Calculated properties

B2GP-PLYP-D3(BJ)//ωB97X-D3(BJ) predicts that the gas-phase dissociative ionization e⁻ + MoCl3(OMe) → MoCl2(OMe) + Cl⁺ + 2 e⁻ (remark: not checked against measurements) has a thermochemical onset at 0 K of 16.35 eV.
CCSD(T)//ωB97X-D3(BJ) gives the gas-phase dissociative electron attachment e⁻ + BCl2(OiPr) → BCl(OiPr) + Cl⁻ (remark: not checked against measurements) a thermochemical onset at 0 K of 1.60 eV.
B2GP-PLYP-D3(BJ)//ωB97X-D3(BJ) predicts that the gas-phase dissociative ionization e⁻ + GeCpMe3 → GeMe3 + Cp⁺ + 2 e⁻ (remark: not checked against measurements) has a thermochemical onset at 0 K of 11.06 eV.
ωB97M-V//ωB97X-D3(BJ) gives the gas-phase ion-pair formation e⁻ + AlMe(OtBu) → Al(OtBu)⁺ + CH3⁻ + e⁻ (remark: not checked against measurements) a thermochemical onset at 0 K of 9.79 eV.
CCSD(T)//ωB97X-D3(BJ) predicts that the gas-phase dissociative ionization e⁻ + ZnO → Zn + O⁺ + 2 e⁻ (remark: not checked against measurements; the neutral has a lower form) has a thermochemical onset at 0 K of 14.56 eV.
B2GP-PLYP-D3(BJ)//ωB97X-D3(BJ) gives the gas-phase dissociative ionization e⁻ + ZrCpF → ZrF + Cp⁺ + 2 e⁻ (remark: not checked against measurements; a ground state's spin is unsure; spin-contaminated) a thermochemical onset at 0 K of 13.01 eV.
ωB97M-V//ωB97X-D3(BJ) predicts that the gas-phase dissociative electron attachment e⁻ + SiCl2(NEtMe) → SiCl(NEtMe) + Cl⁻ (remark: not checked against measurements) has a thermochemical onset at 0 K of -1.00 eV.
PBE0-D3(BJ)//ωB97X-D3(BJ) gives the gas-phase dissociative ionization e⁻ + 1-C6H12 → CH2CHCH2CH2CH2 + CH3⁺ + 2 e⁻ (parent molecule: 1-hexene) a thermochemical onset at 0 K of 13.66 eV.
B2GP-PLYP-D3(BJ)//ωB97X-D3(BJ) gives the gas-phase dissociative electron attachment e⁻ + GeMe(NH2) → Ge(NH2) + CH3⁻ (remark: not checked against measurements) a thermochemical onset at 0 K of 2.75 eV.
ωB97M-V//ωB97X-D3(BJ) gives the gas-phase dissociative electron attachment e⁻ + GaH2(OSiMe3) → GaH2⁻ + OSiMe3 (remark: not checked against measurements) a thermochemical onset at 0 K of 3.54 eV.
CCSD(T)//ωB97X-D3(BJ) gives the gas-phase ion-pair formation e⁻ + InMe2(NMe2) → InMe(NMe2)⁺ + CH3⁻ + e⁻ (remark: not checked against measurements) a thermochemical onset at 0 K of 8.82 eV.
r2SCAN-D4//ωB97X-D3(BJ) predicts that the electron-attachment-induced cleavage of vapor-phase SbClBr into neutral SbCl and the atomic bromine anion (remark: not checked against measurements) has a thermochemical onset at 0 K of -0.55 eV.
B2GP-PLYP-D3(BJ)//ωB97X-D3(BJ) predicts that the gas-phase dissociative electron attachment e⁻ + AsFCl2 → AsCl2⁻ + F (remark: not checked against measurements; a ground state's spin is unsure) has a thermochemical onset at 0 K of 2.77 eV.
r2SCAN-D4//ωB97X-D3(BJ) predicts that the gas-phase dissociative ionization e⁻ + SiCl2(thf) → SiCl(thf) + Cl⁺ + 2 e⁻ (thf: tetrahydrofuran) (remark: not checked against measurements) has a thermochemical onset at 0 K of 17.42 eV.
B2GP-PLYP-D3(BJ)//ωB97X-D3(BJ) gives the gas-phase DEA channel B(CF3)Cl2 + e⁻ → BCl2⁻ + CF3 (remark: not checked against measurements) a thermochemical onset at 0 K of 2.97 eV.
CCSD(T)//ωB97X-D3(BJ) predicts that the process CN(g) + e⁻ → N(g) + C⁺(g) + 2e⁻ (parent molecule: cyano radical) (remark: not checked against measurements) has a thermochemical onset at 0 K of 18.75 eV.
PBE0-D3(BJ)//ωB97X-D3(BJ) predicts that the gas-phase dissociative electron attachment e⁻ + Rh(MeCp)(C2H4)2 → Rh(MeCp)(C2H4)⁻ + C2H4 (remark: not checked against measurements) has a thermochemical onset at 0 K of 0.78 eV.
PBE0-D3(BJ)//ωB97X-D3(BJ) predicts that the gas-phase dissociative electron attachment e⁻ + Hthd → (CH3)3CCCHC(O)C(CH3)3⁻ + OH (parent molecule: 2,2,6,6-tetramethyl-3,5-heptanedione (enol)) (remark: not checked against measurements) has a thermochemical onset at 0 K of 3.77 eV.
CCSD(T)//ωB97X-D3(BJ) predicts that the gas-phase dissociative ionization e⁻ + GeH3Ph → GeH2Ph + H⁺ + 2 e⁻ (remark: not checked against measurements) has a thermochemical onset at 0 K of 17.14 eV.
r2SCAN-D4//ωB97X-D3(BJ) gives dissociative electron ionisation of isolated Ga(O2CH) (products: Ga⁺, O2CH, 2 e⁻) (remark: not checked against measurements) a thermochemical onset at 0 K of 10.70 eV.
B2GP-PLYP-D3(BJ)//ωB97X-D3(BJ) predicts that the gas-phase ion-pair dissociation e⁻ + SiFClI → SiClI⁺ + F⁻ + e⁻ (remark: not checked against measurements) has a thermochemical onset at 0 K of 10.31 eV.
CCSD(T)//ωB97X-D3(BJ) gives the gas-phase ion-pair formation e⁻ + MoH(CO)3 → Mo(CO)3⁺ + H⁻ + e⁻ (remark: not checked against measurements) a thermochemical onset at 0 K of 9.02 eV.
B2GP-PLYP-D3(BJ)//ωB97X-D3(BJ) gives the gas-phase dissociative electron attachment e⁻ + Mo(iPr)F5 → Mo(iPr)F4 + F⁻ (remark: not checked against measurements) a thermochemical onset at 0 K of 0.00 eV.
ωB97M-V//ωB97X-D3(BJ) gives the gas-phase dissociative electron attachment e⁻ + tBuSH → (CH3)2CSH⁻ + CH3 (parent molecule: tert-butanethiol) (remark: not checked against measurements) a thermochemical onset at 0 K of 2.94 eV.